| Compound | Symmetry | System | Theory | Remark | Chemical ordering energy from a cluster expansion fitted to a machine-learning potential and rescaled to DFT [meV atom⁻¹] |
|---|---|---|---|---|---|
| orthorhombic NiCuZn | No. 25 | pair: Cu Ni | PET-OMATPES, in a cluster expansion on structures that the potential relaxed and DFT didn't | not scaled to DFT | 30 |